PBEsol+DMFT gives Cu6SnO8 in #225 (at 1.5 GPa) a largest screened d-shell local moment in the paramagnetic phase of 0.810 Bohr magnetons and a largest instantaneous d-shell magnetic moment of 0.926 Bohr magnetons.

PBEsol+DMFT gives MoVTe4 in #164 a largest screened d-shell local moment in the paramagnetic phase of 0.781 Bohr magnetons, a largest instantaneous d-shell magnetic moment of 2.012 Bohr magnetons and a quasiparticle mass renormalisation of 1.746.

PBEsol+DMFT predicts that V2N in #136 has a largest screened d-shell local moment in the paramagnetic phase of 0.251 Bohr magnetons, a largest instantaneous d-shell magnetic moment of 1.829 Bohr magnetons and a quasiparticle mass renormalisation of 1.346.

PBEsol+DMFT predicts that CaFeIrGe2 in #119 has a largest screened d-shell local moment in the paramagnetic phase of 0.831 Bohr magnetons, a largest instantaneous d-shell magnetic moment of 1.890 Bohr magnetons and a quasiparticle mass renormalisation of 1.738.

PBEsol+DMFT gives CoPdNi5 in Imm2 a largest screened d-shell local moment in the paramagnetic phase of 1.495 Bohr magnetons, a largest instantaneous d-shell magnetic moment of 1.841 Bohr magnetons and a quasiparticle mass renormalisation of 2.861.

PBEsol+DMFT predicts that FeAlSe3 in Cmc21 has a largest screened d-shell local moment in the paramagnetic phase of 0.643 Bohr magnetons, a largest instantaneous d-shell magnetic moment of 1.791 Bohr magnetons and a quasiparticle mass renormalisation of 1.612.

PBEsol+DMFT gives ScMoN2 in #166 a largest screened d-shell local moment in the paramagnetic phase of 0.189 Bohr magnetons, a largest instantaneous d-shell magnetic moment of 1.720 Bohr magnetons and a quasiparticle mass renormalisation of 1.188.

PBEsol+DMFT gives La2PdCuO6 in R-3 a largest screened d-shell local moment in the paramagnetic phase of 0.808 Bohr magnetons and a largest instantaneous d-shell magnetic moment of 1.116 Bohr magnetons.

PBEsol+DMFT gives V2CrIr2CuGa2 in #115 (lattice parameters set to Ti2CrIr2CuGa2 values) a largest screened d-shell local moment in the paramagnetic phase of 0.403 Bohr magnetons, a largest instantaneous d-shell magnetic moment of 2.039 Bohr magnetons and a quasiparticle mass renormalisation of 1.282.

PBEsol+DMFT gives rutile NbO2 a largest screened d-shell local moment in the paramagnetic phase of 0.160 Bohr magnetons, a largest instantaneous d-shell magnetic moment of 1.438 Bohr magnetons and a quasiparticle mass renormalisation of 1.176.

PBEsol+DMFT predicts that Ti2TaCu6 in #191 (at 4.5 GPa) has a largest screened d-shell local moment in the paramagnetic phase of 0.153 Bohr magnetons, a largest instantaneous d-shell magnetic moment of 1.661 Bohr magnetons and a quasiparticle mass renormalisation of 1.129.

PBEsol+DMFT predicts that SrCu2AsF8 in #2 has a largest screened d-shell local moment in the paramagnetic phase of 0.959 Bohr magnetons and a largest instantaneous d-shell magnetic moment of 0.991 Bohr magnetons.

PBEsol+DMFT predicts that MnWP2 in #194 has a largest screened d-shell local moment in the paramagnetic phase of 1.484 Bohr magnetons, a largest instantaneous d-shell magnetic moment of 2.332 Bohr magnetons and a quasiparticle mass renormalisation of 3.509.

PBEsol+DMFT predicts that CdCo2AsP in I4mm has a largest screened d-shell local moment in the paramagnetic phase of 0.218 Bohr magnetons, a largest instantaneous d-shell magnetic moment of 1.367 Bohr magnetons and a quasiparticle mass renormalisation of 1.395.

PBEsol+DMFT predicts that RhAsS in #31 has a largest screened d-shell local moment in the paramagnetic phase of 0.000 Bohr magnetons and a largest instantaneous d-shell magnetic moment of 1.178 Bohr magnetons.

PBEsol+DMFT gives Sc5Co4Ge in #123 a largest screened d-shell local moment in the paramagnetic phase of 0.347 Bohr magnetons, a largest instantaneous d-shell magnetic moment of 1.449 Bohr magnetons and a quasiparticle mass renormalisation of 1.556.